{"compound": "amorphous oxide with a metal composition of In:Ga:Zn = 1:3:6", "system": "Ga atom (bonded to 4 O; 3.57 Å from the defect) at an O vacancy holding one H (charge +1; as H on metal; the missing O was bonded to 2 Ga and 1 Zn; nearest metals Ga at 1.8 Å, Ga at 1.8 Å, Zn at 2.6 Å, Zn at 3.2 Å and Ga at 3.4 Å)", "method": "LAK on r²SCAN geometries", "remark": "such values missed their lab check; a learned potential made the glass", "⁷¹Ga C_Q [MHz]": 18.1}
{"compound": "amorphous In-Ga-Zn oxide (In:Ga:Zn = 2:3:1)", "system": "Ga atom (bonded to 4 O; 3.69 Å from the defect) at an O vacancy holding one H (charge -1; as H on metal; the missing O was bonded to 1 In, 2 Ga and 1 Zn; nearest metals Zn at 1.6 Å, Ga at 2.0 Å, Ga at 2.1 Å, In at 2.5 Å and Ga at 2.9 Å)", "method": "HSE06 on r²SCAN geometries", "remark": "such values missed their lab check; a learned potential made the glass; it may ionize in a larger cell; metals trap two of the electrons, and in HSE06 such forms are almost never as stable as charge +1", "⁷¹Ga C_Q [MHz]": -18.1}
{"compound": "amorphous oxide of Ga and Zn in the atomic ratio 1:5", "system": "Ga atom (bonded to 4 O at 1.81 to 1.88 Å) (the lower in coupling of 2 such), defect-free, quenched sample 5", "method": "LAK on r²SCAN geometries", "remark": "such values missed their lab check; a learned potential made the glass", "⁷¹Ga C_Q [MHz]": -12.5}
{"compound": "amorphous oxide of In and Ga in the atomic ratio 2:1", "system": "Ga atom (bonded to 4 O at 1.81 to 1.90 Å), defect-free, quenched sample 6", "method": "r²SCAN with semicore states", "remark": "such values missed their lab check; a learned potential made the glass", "⁷¹Ga C_Q [MHz]": 21.1}